Calculated properties

With r2SCAN+rVV10, we obtain for a surface N atom (bonded to H, N and 2 Si; donating an H bond to N; 1.4 Å below the adsorbate-free surface's top heavy atom) beside reacted XeF2 (split into Xe (with no bond to the surface), F (with no bond to the surface) and F (on Si)) on (0001) surface of β-Si₃N₄ with NH₂ and NH coverages of 6.0 and 6.0 nm⁻² (surface coverage 0.67 nm⁻²) (remark: other products may be lower) a N-H bond distance of 1.12 Å, a bonded N–N distance of 1.45 Å, a length of the shortest nitrogen–silicon bond of 1.83 Å, a longest N–Si bond of 1.84 Å and a H···A contact length of the donated hydrogen bond (A = N) of 1.58 Å.